crystal & space group & case & method & remark & result & measured \\
\hline
monoclinic SnGeSi$_2$O$_8$ & Pm, no. 6 & -0.75% equibiaxial strain in (001) & r2SCAN+D3(BJ)-ATM & - & hole eff. mass (directional harmonic avg.) 1.421 m₀; strain energy per atom 1.364 meV/atom; average in-plane stress (σ$_{xx}$ + σ$_{yy}$)/2 (tensile > 0) -3.181 GPa & - \\
monoclinic In$_4$Al$_2$P$_5$As & Pm, no. 6 & - & DFT-PBE & - & hole eff. mass (directional harmonic avg.) 0.371 m₀ & - \\
tetragonal Pb$_3$Zr$_2$O$_7$ & I4/mmm, no. 139 & - & DFT-r2SCAN & - & hole eff. mass (directional harmonic avg.) 0.566 m₀ & - \\
defect chalcopyrite CdAl$_2$Te$_4$ & - & +1.5% equibiaxial strain in (001) & r2SCAN+rVV10 & - & hole eff. mass (directional harmonic avg.) 0.317 m₀ & - \\
W2SSeTe2 & P3m1 & -1.5% biaxial strain in the (0001) plane & r2SCAN+D3(BJ) & - & hole eff. mass (directional harmonic avg.) 0.949 m₀; strain energy per atom 6.860 meV/atom; average in-plane stress (σ$_{xx}$ + σ$_{yy}$)/2 (tensile > 0) -3.325 GPa & - \\
monoclinic CsLuC$_2$O$_6$ & C2/c, no. 15 & +2% strain applied along the [100] axis & DFT-PBE & doubtful & hole eff. mass (directional harmonic avg.) 2.977 m₀ & - \\
Ti2Pt2AlP & R3m & - & DFT-r2SCAN & - & hole eff. mass (directional harmonic avg.) 0.952 m₀ & - \\
orthorhombic CdZn$_2$S$_2$Te & Imm2, no. 44 & fixed MgZn$_2$S$_2$Te cell & r2SCAN+D3(BJ) & - & hole eff. mass (directional harmonic avg.) 0.545 m₀ & - \\
cubic PbMgFeH$_6$ & F$\bar{4}$3m, no. 216 & under an applied pressure of 8 GPa & revPBE & - & hole eff. mass (directional harmonic avg.) 2.539 m₀ & - \\
proustite silver thioarsenite & - & - & TPSS & - & hole eff. mass (directional harmonic avg.) 0.557 m₀ & - \\
CdSnGe2O7 & C2 & +2% uniaxial strain along [100] & DFT-r2SCAN & - & hole eff. mass (directional harmonic avg.) 2.457 m₀; strain energy per atom 2.168 meV/atom; uniaxial stress (tension positive) 2.848 GPa & - \\
KCNSe & Pbcm & - & LAK & doubtful & hole eff. mass (directional harmonic avg.) 1.408 m₀ & - \\
thenardite (Na2SO4) & Fddd & +1.5% biaxial strain in the (001) plane & WC & doubtful & hole eff. mass (directional harmonic avg.) 5.804 m₀ & - \\
rhombohedral magnesium hafnate & R3m, no. 160 & - & vdW-DF-cx & - & hole eff. mass (directional harmonic avg.) 1.701 m₀ & - \\
monoclinic Ta$_3$NbN$_4$O$_4$ & Cm, no. 8 & - & DFT-PBEsol & doubtful & hole eff. mass (directional harmonic avg.) 1.134 m₀ & - \\
ZrTiO4 & P4/mmm & - & DFT-PBE & - & hole eff. mass (directional harmonic avg.) 0.606 m₀ & - \\
LiGaSe2 & Ima2 & - & PBEsol+D3(BJ) & doubtful: the gap is so narrow that the bands may be inverted & hole eff. mass (directional harmonic avg.) 0.433 m₀ & - \\
orthorhombic Rb$_2$Ag$_2$Ti$_2$PN$_3$ & Fmm2, no. 42 & - & PW91 & doubtful & hole eff. mass (directional harmonic avg.) 0.421 m₀ & - \\
SiGe & P21/m & -1% biaxial strain in the (001) plane & GFN1-xTB (tight binding) & doubtful: the gap is so narrow that the bands may be inverted & hole eff. mass (directional harmonic avg.) 0.190 m₀ & - \\
cubic SrCaZr$_2$O$_6$ & Fm$\bar{3}$m, no. 225 & - & DFT-r2SCAN & doubtful & hole eff. mass (directional harmonic avg.) 1.270 m₀ & - \\
C & Fd-3m & - & PBEsol+D3 & - & hole eff. mass (directional harmonic avg.) 0.346 m₀ & hole mass 1.1 m_e (diamond, 300 K) \\
MoWS4 & - & sheet, +3% uniaxial strain in its plane, at right angles to a shortest lattice vector & GFN1-xTB (tight binding) & - & hole eff. mass (directional harmonic avg.) 1.051 m₀; strain energy per atom 7.459 meV/atom; uniaxial membrane stress (negative in compression) 2.548 N/m & - \\
rhombohedral LaYAl$_2$O$_6$ & R32, no. 155 & - & DFT-r2SCAN & doubtful & hole eff. mass (directional harmonic avg.) 1.040 m₀ & - \\
OsSb2 & Pnnm & +2% uniaxial strain along [100], other dimensions held & DFT-PBEsol & doubtful: the gap is so narrow that the bands may be inverted & hole eff. mass (directional harmonic avg.) 0.417 m₀ & - \\